| Crystal | Theory | E − E_initial [eV] |
|---|---|---|
| Si: silicon with 1 Pt and 3 H added, in charge state +1, structure 6f0e5d | PBEsol | 0.22 |